Computed values

crystal & symmetry & theory & remark & ΔE$_{mix}$ vs. P42nm MgB$_2$H$_8$ and P42nm CdB$_2$H$_8$ [meV/atom] \\
\hline
MgCdB$_4$H$_{16}$ & Cmm2 & DFT (r2SCAN) & doubtful: the cell and its end members may not have kept one structure & 0.348 \\